Computed values

DD-PBE0 on HSE06 geometries gives Ag on Zn's site next to a vacancy of O in wurtzite ZnO in P63mc (charge +2, spin 1/2, about Cs symmetry, nucleus: Zn with 4 O at 1.96 to 1.98 Å, 3.52 Å from the atom with the most spin) a quadrupole coupling constant of ⁶⁷Zn of 3.43 MHz and a N↑ − N↓ in the atom's Voronoi cell of 0.005 electrons.